DFT results

| compound | symmetry | system | method | remark | result |
|---|---|---|---|---|---|
| Mn2Sc2CSi2 (100) | I4/mmm | d_slab = 9.4 Å | PET-OMat-S (machine-learned potential) | - | specific surface energy 1.6 J/m² |
| Ba4SiCl4 | C2/m | (010) surface, 9.3 Å film | r²SCAN+D3(BJ)-ATM | - | E_vac − E_CBM 1.6 eV |
| MnAgO2 | C2/m | neutral Mn vacancy defect (Vac_Mn), calculated in a cell of 36 atoms | PBEsol | not the ground state; doubtful: the moment doesn't fit the electron count, so bands are partly filled on this k-mesh | density of states N(E) averaged over approximately EF ± 0.4 eV 0.310 states/eV per atom; electron spin polarization in an energy window around EF -15.80 %; net spin magnetization integrated over the cell 27.28 μB; maximum local spin moment 3.270 μB |
| Mo2Ag6O7F3Cl | P3m1 | S incorporated on the O sublattice (S_O) (site 2 of 3), 1-in-14 replacement | HSE06 | - | calculated maximum bandgap in the neighbourhood of the Fermi energy 2.341 eV; calculated gap between the highest occupied and lowest unoccupied levels 2.341 eV |
| HfNbTe4 | P-3m1 | Ta substituting for Nb, 1 in 4 | rev-vdW-DF2 | doubtful: it includes the strain energy of another functional's geometry | substitution energy 0.3 eV |
| RuScBa2O6 | Fm-3m | La incorporated on the Ba sublattice (La_Ba), 1-in-6 replacement | PBEsol | not the ground state; doubtful | density of states N(E) averaged over approximately EF ± 0.4 eV 0.255 states/eV per atom; electron spin polarization in an energy window around EF -25.74 %; net spin magnetization integrated over the cell 7.989 μB |
| Ta2LuLaN4O2 | Fmm2 | - | RS-DDH | - | median energy of optical transitions 5.536 eV |
| Al8NiY2 | P4/mmm | neutral Ni antisite on the Al site (Ni_Al) (site 3 of 3), 33-atom supercell, elemental reference states | r²SCAN+rVV10 | doubtful: it includes the strain energy of another functional's geometry | formation energy 0.5 eV |
| Ni5O8 | C2/m | (100) surface, 13.5 Å film | r²SCAN | not the ground state | maximum local spin moment 1.569 μB |
| Pt2SnS4Se2 | P3m1 | neutral S vacancy defect (Vac_S) (site 2 of 4), 36-atom supercell, elemental reference states | PET-MAD-S 1.6+D3(BJ) (machine-learned potential) | - | formation energy 2.6 eV |
| TiMn3 | P3m1 | - | r²SCAN | - | density of states N(E) averaged over approximately EF ± 0.4 eV 0.972 states/eV per atom; electron spin polarization in an energy window around EF 24.70 %; maximum local spin moment 3.440 μB |
| SnFe2Ba3O9 | P-3m1 | - | PBEsol | - | Debye temperature from elastic wave velocities 515.9 K |
| FrPbSb | C2/m | - | r²SCAN | - | shortest interatomic distance 3.032 angstrom |
| KNaPdS2 | Cmc21 | - | HSE06 | - | calculated maximum bandgap in the neighbourhood of the Fermi energy 2.256 eV; calculated gap between the highest occupied and lowest unoccupied levels 2.256 eV |
| monoclinic HfO2 | - | Ce incorporated on the Hf sublattice (Ce_Hf), 1-in-8 replacement | r²SCAN+rVV10 | doubtful: it includes the strain energy of another functional's geometry | substitution energy 1.2 eV |
| SrIr5Zn7 | C2 | neutral Ir-on-Zn antisite (next to 4 Ir and 6 Zn), 26-atom cell | r²SCAN | - | density of states N(E) averaged over approximately EF ± 0.4 eV 0.680 states/eV per atom |
| ordered Hf0.75Zr0.25N | P-6m2 | S incorporated on the N sublattice (S_N) (next to 6 Hf), 1-in-16 replacement | LDA | - | density of states N(E) averaged over approximately EF ± 0.4 eV 0.265 states/eV per atom |
| MgCu2SiS4 | Pmn21 | Ta substituting for Mg, 1 in 4 | LDA | - | net spin magnetization integrated over the cell 1 μB; maximum local spin moment 0.642 μB |
| LaGeI | P-3m1 | sheet, 1 layer | HSE06+D3(BJ) | doubtful | vacuum work function 4.2 eV |
| Sc5Bi4Te | I4/m | neutral O interstitial, 30-atom cell, from the pure elements | r²SCAN | - | formation energy -3.0 eV |
| Ni8PtCo2 (100) | C2/m | d_slab = 12.3 Å | PBEsol | - | vacuum work function 4.6 eV |
| Ta3Nb2Mo2P7 | P3m1 | Hf substituting for Nb (site 2 of 2), 1 in 6 | r²SCAN+SOC | - | density of states N(E) averaged over approximately EF ± 0.4 eV 0.322 states/eV per atom |
| Co2Rh3IrRu4 | C2 | - | PBEsol | - | mean interatomic distance between rhodium and its 12 nearest neighbouring atoms 2.660 angstrom; mean interatomic distance between iridium and its 12 nearest neighbouring atoms 2.660 angstrom |
| TiZrMgO5 (100) | C2/m | d_slab = 10.0 Å | r²SCAN | - | ionisation energy 7.5 eV |